DFT results

We ran r²SCAN+rVV10 on BaSrMg2Bi4 (space group I4mm) and found that its wavelength of the dip in R(λ) is 680 nm and its reflectivity at the dip wavelength is 21 %.
We ran r²SCAN+rVV10 on Cl4CsHgTl (space group No. 11) and found that its computed lowest direct bandgap including spin-orbit interaction is 3.20 eV.